First-principles data

crystal	space group	method	result
SiC$_{3}$O$_{8}$	C2	PBEsol	volume 10 Å³ per atom
InAu2AsSe4	P1	HSE06	calculated lowest direct bandgap 1.477 eV
Ba$_{2}$SbBr	R$\bar{3}$m	PBEsol	bulk modulus K 23 GPa
YNa$_{2}$Ba	P4/mmm	r²SCAN	volume 41 Å³ per atom
NiK$_{2}$Sr$_{2}$O$_{2}$Se$_{2}$	I4/mmm	r²SCAN	softest optical mode frequency at q = 0 (negative if unstable) -40.11 cm⁻¹
W$_{4}$Nb$_{2}$TaMo	C2/m	PET-OMat-S (machine-learned potential)	bulk modulus K 245 GPa
Ag$_{2}$MgSiS$_{4}$	I$\bar{4}$2m	vdW-DF-C09	formation energy per atom -0.7 eV per atom
titanium ditelluride (TiTe$_{2}$)	R3m	HSE06+D3(BJ)	softest optical mode frequency at q = 0 (negative if unstable) 89.38 cm⁻¹
SnAg$_{5}$	R32	PBEsol	bulk modulus K 108 GPa
BeCsBr$_{3}$	C2/m	PET-OMat-S (machine-learned potential)	formation energy per atom -1.5 eV per atom
Ga$_{2}$Ag$_{2}$SeTe$_{3}$	C2	r²SCAN	calculated electronic band gap 0.7 eV
Ag$_{2}$RuZr	I4/mmm	HSE06	calculated electronic band gap 0.0 eV